compound & system & theory & result \\
\hline
TaCl$_5$ + SiH(CH$_3$)$_3$ → TaHCl$_4$ + SiCl(CH$_3$)$_3$ ligand-exchange transition state in the gas phase & along the singlet reaction coordinate & ωB97X-D3(BJ) & Ta-Cl distance (breaking bond) 2.49 Å; Ta-Cl Mayer bond order (breaking bond) 0.63; Si-H distance (breaking bond) 1.79 Å; Si-H Mayer bond order (breaking bond) 0.31; Ta-H distance (forming bond) 1.81 Å; Ta-H Mayer bond order (forming bond) 0.58 \\
exchange reaction TaCl$_5$(g) + Al(CH$_3$)$_3$(g) → Ta(CH$_3$)Cl$_4$(g) + Al(CH$_3$)$_2$Cl(g) & - & ωB97X-D3(BJ) & Ta-Cl distance (reacting bond in the first reactant) 2.27 Å; Ta-Cl Mayer bond order (reacting bond in the first reactant) 1.22; Hirshfeld charge on the Ta in the first reactant 0.61 e; Al-C distance (reacting bond in the second reactant) 1.96 Å; Al-C Mayer bond order (reacting bond in the second reactant) 1.05; Hirshfeld charge on the Al in the second reactant 0.59 e \\